With r2SCAN on HSE06 geometries, we obtain for a Hg_Zr center in monoclinic ZrO2 (P21/c) (charge -1, spin 1/2, about C1 symmetry, nucleus: Zr with 7 O at 2.01 to 2.33 Å, 4.67 Å from the atom with the most spin) (remark: this charge is never the stable one) an e²qQ/h (⁹¹Zr) of 21.2 MHz and a net spin within the atom's Voronoi cell of 0.004 electrons.